Crystal, Symmetry, System, Functional, Result
ordered Zr0.5Ti0.5Si, Pmm2, at 5 GPa, DFT-r2SCAN, D(E) averaged from about 0.2 eV below to about 0.2 eV above E_F 0.455 states/eV per atom; mean Fermi velocity ⟨v_F⟩ 5.053 10⁵ m/s
Nb2CPb, P63/mmc, -, LDA (VWN), D(E) averaged from about 0.2 eV below to about 0.2 eV above E_F 0.456 states/eV per atom